Calculated properties

We ran DFT-r2SCAN on CaZnAl in C2/m and found that its density of states within about 0.4 eV of the Fermi level is 0.430 states/eV per atom.
When Li substituting for Mg in MgAg2TeSe4 in Imma (1 in 4) is calculated with DFT-PBEsol, the density of states within about 0.4 eV of the Fermi level is 0.365 states/eV per atom.